First-principles data

O⁻ + B channel in DEA to gaseous BO by ωB97M-V//ωB97X-D3(BJ) (remark: not checked against measurements) -> thermochemical onset at 0 K 6.79 eV
gas-phase electron-impact dissociative ionization e + Pb(OH)$_3$ → Pb(OH)$_2$⁺ + OH + 2e by ωB97M-V//ωB97X-D3(BJ) (remark: not checked against measurements) -> thermochemical onset at 0 K 10.39 eV
electron-impact cracking of ZrF$_2$Cl gas to ZrFCl⁺ + F + 2e⁻ by ωB97M-V//ωB97X-D3(BJ) (remark: not checked against measurements) -> thermochemical onset at 0 K 14.05 eV
dissociative (e,2e) reaction of gas-phase AlBr$_2$ leading to neutral AlBr and the Br⁺ ion by ωB97M-V//ωB97X-D3(BJ) (remark: not checked against measurements) -> thermochemical onset at 0 K 13.84 eV
gas-phase dissociative ionization e⁻ + IrCp(py) → Ir(py)⁺ + Cp + 2 e⁻, py: pyridine by ωB97M-V//ωB97X-D3(BJ) (remark: not checked against measurements) -> thermochemical onset at 0 K 11.47 eV
gas-phase dissociative ionization e⁻ + IrMeCl → IrCl⁺ + CH3 + 2 e⁻ by B2GP-PLYP-D3(BJ)//ωB97X-D3(BJ) (remark: not checked against measurements; a ground state's spin is unsure) -> thermochemical onset at 0 K 11.77 eV
gas-phase ion-pair formation e⁻ + CoMe(CO)2 → Co(CO)2⁺ + CH3⁻ + e⁻ by PBE0-D3(BJ)//ωB97X-D3(BJ) (remark: not checked against measurements) -> thermochemical onset at 0 K 8.85 eV
the gas-phase dissociative ionization e⁻ + GeH3(OiPr) → GeH3 + OiPr⁺ (rearranged) + 2 e⁻ by CCSD(T)//ωB97X-D3(BJ) (remark: not checked against measurements) -> thermochemical onset at 0 K 9.51 eV
dissociative (e,2e) reaction of gas-phase TaOCl$_2$ leading to neutral TaOCl and the Cl⁺ ion by PBE0-D3(BJ)//ωB97X-D3(BJ) (remark: not checked against measurements; a ground state's spin is unsure; lacks the spin-orbit correction) -> thermochemical onset at 0 K 18.31 eV
reaction SiH$_2$(AsH$_3$)(g) + e⁻ → SiH$_2$⁻(g) + AsH$_3$(g) by PBE0-D3(BJ)//ωB97X-D3(BJ) (remark: not checked against measurements) -> thermochemical onset at 0 K -0.26 eV
the gas-phase dissociative ionization e⁻ + GaMeBr → GaBr + CH3⁺ + 2 e⁻ by B2GP-PLYP-D3(BJ)//ωB97X-D3(BJ) (remark: not checked against measurements) -> thermochemical onset at 0 K 10.61 eV
the gas-phase dissociative electron attachment e⁻ + PO2 → PO + O⁻ by ωB97M-V//ωB97X-D3(BJ) (remark: not checked against measurements) -> thermochemical onset at 0 K 3.64 eV